Computed values

We ran ωB97M-V/SMD//B3LYP-D4 on the aqueous cleavage of the Si-O bond of Si(CH(CH3)2)(OH)2-OSiH3 (a cluster model of a low-k film or a silane's monolayer) by HF2⁻ (3 added explicit waters, c(etchant) = 1 mol/L, along the associative path) (remark: this method missed its lab check) and found that its Gibbs energy barrier at 25 °C (largest rise from the reactants or any minimum reached first) is 62.4 kJ/mol, its log10 of the Eyring rate per bond in s⁻¹ (25 °C, 1 mol/L of etchant) is 1.9 and its log10 of the second-order Eyring rate constant per bond in L mol⁻¹ s⁻¹ (25 °C, dilute limit) is 1.9.

When a free-standing (110) film of 12 cation layers cut from anatase (I41/amd) TiO2 (bare) is calculated with r2SCAN+rVV10 (remark: not checked against measurements), the effective coordination number in cation layer 1 (counted from the surface, mean of both faces) is 4.0, the effective coordination number in cation layer 2 (counted from the surface, mean of both faces) is 5.4, the effective coordination number in cation layer 3 (counted from the surface, mean of both faces) is 5.9, the effective coordination number in cation layer 4 (counted from the surface, mean of both faces) is 5.9, the effective coordination number in cation layer 5 (counted from the surface, mean of both faces) is 5.9 and the effective coordination number in cation layer 6 (counted from the surface, mean of both faces) is 5.9.

When C bound to the Al vacancy in OsAl (Pm3̄m) (carbon with 4 Os and 1 Al in its coordination shell) is calculated with PBEsol on rescaled r2SCAN geometries (remark: not checked against measurements; the lone vacancy reconstructs, with one Os atom moved from its own site to a site of Al), the binding energy of interstitial C to the vacancy (positive if they attract, without zero-point energy) is 0.75 eV and the binding energy of interstitial C to the vacancy (positive if they attract, with zero-point energy from r2SCAN) is 0.77 eV.

We ran PBEsol ΔSCF on r2SCAN+rVV10 geometries on a surface O atom (bonded to H and Si, and to Hf of the adsorbate; level with the adsorbate-free surface's top heavy atom) beside the adsorbed product of the step O-Hf(NEtMe)3* + H2 → O-HfH(NEtMe)2* + HNEtMe (earlier: Hf(NEtMe)4 binds at O-H and loses NEtMe as HNEtMe) on low-cristobalite SiO₂ (101) facet terminated by single silanols at 4.9/nm² (at a coverage of 0.61/nm²) (remark: its lab check passed, but had no case like this; the product may have lower forms) and found that its core-level O 1s binding energy (from the vacuum level of the adsorbate-free surface, calibrated to one measured line) is 538.85 eV and its core-level O 1s binding-energy shift (relative to the substrate's own line) is 0.90 eV.

We ran LAK on r2SCAN geometries on an O atom (bonded to 1 Ga and 2 Zn; 3.92 Å from the defect) at an O vacancy holding two H (charge 0; as two H on metals; the missing O was bonded to 3 In and 1 Ga; nearest metals Ga at 1.9 Å, In at 2.3 Å, In at 2.4 Å, In at 2.8 Å and In at 3.6 Å) in amorphous InGaZnO4 of low density (5.53 g/cm³) (remark: such values missed their lab check; a learned potential made the glass; includes a lasting rearrangement of the glass) and found that its quadrupole coupling C_Q of ¹⁷O is 4.14 MHz.

When NaLuPd₆O₈ (Pm3̄) (geometry optimized at the r²SCAN level) is calculated with PBEsol + Boltzmann transport with a constant mean free path (remark: the same calculation in r2SCAN missed its lab check; it has a gap, or nearly one, in some functional, so may be no metal), the ordinary weak-field Hall coefficient at 295 K (negative if electron-like) is 0.997 ×10⁻¹⁰ m³/C.

We ran transition-state theory on r2SCAN+rVV10 on the reaction Hf(NMe2)4 → C8H23HfN4* + H* (by C-H scission; Hf(NMe2)4 = tetrakis(dimethylamido)hafnium) at a full inhibitor layer of ethanethiol (bound by EtSH → C2H5S* + ½ H2; 6.3 per nm²), less one molecule per cell, on clean Ru(0001) surface (at a gas pressure of 10 Pa, in a 1.57 nm² simulation cell) (remark: not checked against measurements; a product has no bond to the surface, and might desorb; assumes that the H is carried off; with estimated vibrations) and found that its log10 of the net rate per site in s⁻¹, ignoring competing reactions (150 °C) is -17.7, its log10 of the net rate per site in s⁻¹, ignoring competing reactions (250 °C) is -15.6 and its log10 of the net rate per site in s⁻¹, ignoring competing reactions (350 °C) is -14.1.

When the Crᵢ defect in cuprite (Cu₂O) is calculated with DFT (r2SCAN), the distance from the Cr atom to its nearest neighbour, O (charge 0) is 1.96 Å.

We ran scalar-relativistic Hartree-Fock on an isolated pair of neutral O and Ir atoms (lowest electronic state found, relative to the separate atoms) (remark: not checked against measurements; lacks spin-orbit coupling, which matters here) and found that its interaction energy (0.8 Å apart) is 152.8 eV, its interaction energy (0.9 Å apart) is 87.22 eV, its interaction energy (1 Å apart) is 50.11 eV, its interaction energy (1.1 Å apart) is 28.28 eV, its interaction energy (1.2 Å apart) is 15.16 eV and its interaction energy (1.3 Å apart) is 7.473 eV.

We ran a mean-field microkinetic model on rev-vdW-DF2 (worse than guessing on published processes) on thermal ALD of CoAl on Al/Co-terminated CoAl(110) from Co(EtCp)2, then Al(CH3)2Cl, then H2 (doses: 10 Pa for 2 s then 100 Pa for 10 s then 100 Pa for 10 s, with 5 s purges) (remark: this model missed its lab check; the model has no sink for the precursor's carbon, so any that stays limits growth; no growth of CoAl; that may be false, as this functional puts deposition too far uphill; not yet steady) and found that its net Al growth per cycle (100 °C) is 0.0055 atoms/nm² and its net Co growth per cycle (100 °C) is 0.0055 atoms/nm².

When the V_Si defect in TiSi₂ (Cmcm) (4c Si position, closest atom Si at 2.51 Å) is calculated with RPBE + defect scattering theory (remark: not checked against measurements), the residual resistivity in the dilute limit (averaged over directions) is 44.2 μΩ cm per at.%.

We ran transition-state theory on optB88-vdW//r2SCAN+rVV10 on MoCl5 adsorbed on a full inhibitor layer of ethanol (bound by EtOH + OH* → C2H5O* + H2O; 5.4 per nm²) on amorphous Al₂O₃ surface bearing 7.2 OH groups per nm² (A = 1.11 nm² per cell) (remark: not checked against measurements; one patch of a glass that a learned potential made; the slab has a lower form; with estimated vibrations) and found that its Arrhenius activation energy of molecular desorption (400 °C) is 1.03 eV, its log10 of the rate constant of molecular desorption in s⁻¹ (250 °C) is 9.4, its log10 of the rate constant of molecular desorption in s⁻¹ (400 °C) is 11.7 and its log10 of the rate constant of molecular desorption in s⁻¹ (550 °C) is 13.1.

We ran HISS on an interstitial H2O (molecular or as 2 OH) in a-In-Ga-Zn-O with In:Ga:Zn = 2:1:3 (at a site beside a void where it rests at charge 0 as two hydroxyls, with O bonded to Zn at 1.97 Å, Zn at 2.08 Å, In at 2.26 Å, and O bonded to Ga at 1.84 Å, Zn at 2.04 Å) (remark: a learned potential made the glass; not checked against measurements, and a related check on crystals missed; one site in one model) and found that its energy as two hydroxyls less that as the whole molecule is -0.27 eV.

When P at the Σ5 (310)[001] symmetric tilt grain boundary in bcc Mo (interstitially segregated, 6.37 solute atoms per square nanometre) is calculated with LAK + Landauer transport (remark: the same calculation in r2SCAN missed its lab check on pure metals' clean boundaries; the solute changed the boundary's structure; may not be converged), the specific resistance added to the clean boundary's is 0.575 fΩ m², the specific resistance is 1.28 fΩ m², the mean electron reflection probability is 60.3 % and the Landauer conductance per area is 0.4713 ×10¹⁵ S/m².

When CH₃CNCH₃ on Al/Sc-terminated Al₃Sc(111) is calculated with optB88-vdW//rev-vdW-DF2 (remark: the same calculation in rev-vdW-DF2 missed its lab check), the formation energy (against CH4(g), NH3(g) and H2(g)) is 1.97 eV.

When the reaction SiH4(g) → SiH3* + H* (dissociative adsorption; SiH3 goes to the Al adatom and H to the N rest atom) at an adatom and the nearest rest atom (bare Al and bare N) on clean AlN(0001̄) with a 2×2 Al-adatom reconstruction (A = 1.00 nm² per surface cell) is calculated with HSE06-D3(BJ)//r2SCAN+rVV10 (remark: r2SCAN+rVV10 missed its lab check on barriers; a lower path may exist), the activation barrier (from the adsorbed state) is 0.15 eV, the transition-state energy (relative to the separated reactants) is -0.65 eV and the reverse barrier is 2.22 eV.

We ran ωB97X-D3(BJ) on the formation of [IrH(CH₃O)(acac)(CO)] by gas-phase oxidative addition of CH₃OH to [Ir(acac)(CO)] (acac: acetylacetonate) and found that its Hirshfeld charge on the Ir in the product is 0.31 e.

When a Ga atom (bonded to 4 O; 3.10 Å from the defect) at interstitial H (charge -1; as a hydroxyl; nearest metals Zn at 2.5 Å, Ga at 2.5 Å, In at 2.8 Å, Zn at 2.8 Å and In at 3.0 Å) in amorphous phase of In-Ga-Zn-O with 2:2:1 cation stoichiometry is calculated with DFT (r2SCAN) (remark: such values missed their lab check; a learned potential made the glass; metals trap two of the electrons, and in HSE06 such forms are almost never as stable as charge +1), the quadrupole coupling C_Q of ⁷¹Ga is -12.8 MHz and the field-gradient asymmetry η is 0.59.

When a polar orthorhombic Hf₀.₅Zr₀.₅O₂(111) thin film (space group Pca2_1) with vanadium-terminated VN(111) top and bottom electrodes shorted together (single-domain ordered-alloy slab with 6 cation planes, rock-salt-structured VN strained to match it, abrupt contacts, P = 0 for cubic fluorite) is calculated with PBEsol on r2SCAN+rVV10 geometries (remark: not checked against measurements; the electrode is strained by up to 6.9%; an electrode reconstructed), the out-of-plane electric field in the film (negative if it opposes the polarization) is -0.6 MV/cm.

We ran LAK + Boltzmann transport with a constant mean free path on Hf₂Pd (Fd3̄m) (geometry optimized at the r²SCAN level) (remark: the same calculation in r2SCAN missed its lab check; it has a gap, or nearly one, in some functional, so may be no metal) and found that its ordinary weak-field Hall coefficient at 295 K (negative if electron-like) is 10.0 ×10⁻¹⁰ m³/C.

We ran rev-vdW-DF2 on *PH₂ → *PH + *H over Rh(111) (remark: not checked against measurements) and found that its reaction energy (each species adsorbed separately) is -0.70 eV.

We ran r2SCAN with semicore states on a Zn atom (bonded to 4 O at 1.94 to 2.01 Å) in amorphous phase of In-Ga-Zn-O with 5:1:3 cation stoichiometry (defect-free, melt-quenched sample 4) (remark: such values missed their lab check; a learned potential made the glass) and found that its quadrupole coupling C_Q of ⁶⁷Zn is 16.2 MHz.

We ran HSE06 on r2SCAN geometries (VASP) on C on Si's site at the I3 (T2) stacking fault on (0001) in Si (P63/mmc) (charge 0, relative to its site in the bulk) (remark: not checked against measurements) and found that its site energy (1.2 Å from the fault's middle, in hexagonal stacking) is -0.017 eV, its site energy (2.0 Å from the fault's middle, in cubic stacking) is -0.045 eV and its site energy (4.3 Å from the fault's middle, in cubic stacking) is -0.044 eV.

When Zr₅Ge₃ (P6₃/mcm) (geometry optimized at the r²SCAN level) is calculated with r2SCAN + Boltzmann transport with a constant relaxation time (remark: this method missed its lab check on Hall coefficients for a constant mean free path), the ordinary weak-field Hall coefficient at 295 K (negative if electron-like) (field along a) is -0.152 ×10⁻¹⁰ m³/C, the ordinary weak-field Hall coefficient at 295 K (negative if electron-like) (field along c) is 13.2 ×10⁻¹⁰ m³/C and the ordinary weak-field Hall coefficient at 295 K (negative if electron-like) (averaged over directions) is 4.30 ×10⁻¹⁰ m³/C.